InP (F-43m) with O replacing 3.7% of the P atoms (7.3×10²⁰ cm⁻³), neutral dopants in a periodic supercell, undoped r2SCAN+rVV10 lattice parameters
functional: DFT (r2SCAN)
remark: not checked against measurements
average linear lattice strain if the cell were allowed to relax: -0.424 %
solute lattice expansion coefficient (linear strain per solute number density): -5.83 Å^3
calculated lattice-strain component of ΔEg upon doping: 0.074 eV

Si (Fd-3m) doped with 0.781 at.% substitutional Bi (3.9×10²⁰ cm⁻³), periodic dopants in charge state q = 0, undoped lattice parameters from r2SCAN
functional: DFT (r2SCAN)
average linear lattice strain if the cell were allowed to relax: 0.175 %
solute lattice expansion coefficient (linear strain per solute number density): 4.53 Å^3

SiGe (F-43m) with P replacing 3.7% of the Si atoms (8.7×10²⁰ cm⁻³), ordered alloy, periodically repeated neutral dopants, lattice constants fixed at the undoped r2SCAN values
functional: DFT (r2SCAN)
remark: not checked against measurements
average linear lattice strain if the cell were allowed to relax: -0.057 %
solute lattice expansion coefficient (linear strain per solute number density): -0.65 Å^3
calculated lattice-strain component of ΔEg upon doping: -0.003 eV

InAs (F-43m) with Ge on 1.56% of the As sites (2.8×10²⁰ cm⁻³), periodic array of neutral dopants, at the undoped r2SCAN+rVV10 lattice
functional: DFT (r2SCAN)
remark: not checked against measurements
average linear lattice strain if the cell were allowed to relax: 0.008 %
solute lattice expansion coefficient (linear strain per solute number density): 0.30 Å^3
calculated lattice-strain component of ΔEg upon doping: -0.001 eV